Simulation summary

[HSE06 + Boltzmann transport with a constant mean free path] Cu₉Mg₂Y (space group P6₃/mmc), r2SCAN structure (remark: not checked against measurements): transverse orbital magnetoresistance Δρ/ρ (averaged over three axes, with field times mean free path at 100 T nm) = 10 %, transverse orbital magnetoresistance Δρ/ρ (averaged over three axes, with field times mean free path at 1000 T nm) = 170 %, longitudinal orbital magnetoresistance Δρ/ρ (averaged over three axes, with field times mean free path at 100 T nm) = 5.1 %, longitudinal orbital magnetoresistance Δρ/ρ (averaged over three axes, with field times mean free path at 1000 T nm) = 53 %
[r²SCAN + Boltzmann transport with a constant mean free path] NiTa₂Se₇ (space group C2/m), r2SCAN structure, axes b < a < c (remark: not checked against measurements; without dispersion, so weakly bound layers or chains may lie too far apart): transverse orbital magnetoresistance Δρ/ρ (averaged over three axes, with field times mean free path at 100 T nm) = 3.7 %, transverse orbital magnetoresistance Δρ/ρ (averaged over three axes, with field times mean free path at 1000 T nm) = 98 %, longitudinal orbital magnetoresistance Δρ/ρ (averaged over three axes, with field times mean free path at 100 T nm) = 1.7 %, longitudinal orbital magnetoresistance Δρ/ρ (averaged over three axes, with field times mean free path at 1000 T nm) = 21 %
[r²SCAN + SOC + Boltzmann transport with a constant mean free path] Pd₃Ta₄Te₁₆ (space group C2/m), r2SCAN structure, axes b < c < a (remark: not checked against measurements; without dispersion, so weakly bound layers or chains may lie too far apart): transverse orbital magnetoresistance Δρ/ρ (averaged over three axes, with field times mean free path at 100 T nm) = 1.7 %, transverse orbital magnetoresistance Δρ/ρ (averaged over three axes, with field times mean free path at 1000 T nm) = 57 %, longitudinal orbital magnetoresistance Δρ/ρ (averaged over three axes, with field times mean free path at 100 T nm) = 1.2 %, longitudinal orbital magnetoresistance Δρ/ρ (averaged over three axes, with field times mean free path at 1000 T nm) = 39 %